Computed values

Task: estimate the r2SCAN meta-GGA result for Al2MnGe [Cmcm, orthorhombic].
Answer: net magnetic moment 0.2 μB/atom

Q: What does DFT (PBEsol) give for a Se substitutional on P (site 2 of 2) in Ga2NP [P1, triclinic] (1 in 8) (remark: doubtful: it relaxed to a cell whose proportions differ from the given one's by over 8%)?
A: The substitution energy is 0.4 eV.